DFT results

a C vacancy near the interface of SiO2 on the polar faces of 4H-SiC (model 3), 3.8 Å into the 4H-SiC from interface 1, the Si face, (0001), of 4H-SiC against SiO2, at a site bonded to 4 Si / DFT-r2SCAN (remark: one site in one model; the same calculation in HSE06 missed its lab check) / effective U for charge state +1: 0.29 eV / effective U for charge state 0: 1.05 eV / effective U for charge state -1: 0.15 eV
interstitial hydrogen close to the interface of o-HfO2(100) with amorphous SiO2, d = 1.5 Å from interface 2 into a-SiO2, bonding: 1 O (q = +1), 1 Hf + 1 Si (q = -1) / HISS (remark: one site in one model; the H stays a proton, with its electrons on the stack's own atoms; its depth differs with its charge; the same calculation in HSE06 missed its lab check) / effective U for charge state 0: -3.65 eV
Si vacancy near the interface of pseudomorphic Si0.5Ge0.5 on Si(001), 4.8 Å deep on the Si side of interface 1, 4 Si bonds at the site / TASK (remark: one site in one model; a nearby site is lower; a lower state of another sort isn't counted; the same calculation in HSE06 missed its lab check) / effective U for charge state +1: 0.08 eV
O vacancy close to the Si(111)/SiO2 interface, d = 2.4 Å from interface 1 into a-SiO2, local coordination 2 × Si / TASK (remark: one site in one model; the carrier is trapped on other atoms nearby; its rebonding leaves an atom further out short of a bond; the same calculation in HSE06 missed its lab check) / effective U for charge state +1: -1.38 eV
a Si vacancy near the interface of SiO2 on Si0.75Ge0.25(110) strained to Si, 6.5 Å into the Si0.75Ge0.25 from interface 2, at a site bonded to 2 Ge + 2 Si / HISS (remark: one site in one model; a nearby site is lower; a lower state of another sort isn't counted; the same calculation in HSE06 missed its lab check) / effective U for charge state -1: 0.48 eV